Simulation summary

Formula & Symmetry & Case & Method & Remark & Result & lab value \\
\hline
B1 chromium nitride & - & Ge-for-Cr substitution (GeCr), 1/16 substitution & DFT-r2SCAN & not the ground state & lattice constant a 4.186 Å; mean distance from the doped site to its 6 nearest neighbours 2.043 Å; change in volume per atom 0.249 % & - \\
Y2Nb2C3 & C2/m & (110) surface, 9.7 Å film & HISS+SOC & - & density of states within about 0.2 eV of the Fermi level 0.312 states/eV per atom & - \\
GaPd$_5$Mg & P4/mmm, tetragonal & neutral Mg-on-Pd antisite (MgPd) (12-fold site), pure-element reservoirs, 28-atom supercell & DFT-r2SCAN & - & defect formation energy -1.28 eV & - \\
Sn$_4$AgRh$_2$ (10$\bar{1}$1) surface & R$\bar{3}$m, rhombohedral & 10.9 Å thick layer & DFT-PBEsol & - & work function 4.35 eV & - \\
ZnTi$_2$N MAX phase & - & Cr-for-Zn substitution (CrZn), 1/8 substitution & DFT-r2SCAN & - & substitution energy 1.04 eV & - \\
SbNbO$_4$ & C2/c, monoclinic & - & DFT-PBEsol & - & calculated band gap 1.89 eV & SbNbO4 (Pna21): band gap 3.1 eV (powder) \\
alpha-PbO2 & Pbcn & Sc substituting for Pb, 1 in 8 & DFT-r2SCAN & - & substitution energy -5.36 eV & - \\
Ge$_5$S$_2$Se$_2$Te & Cm, monoclinic & - & DFT-r2SCAN & - & calculated smallest direct gap 0.219 eV & - \\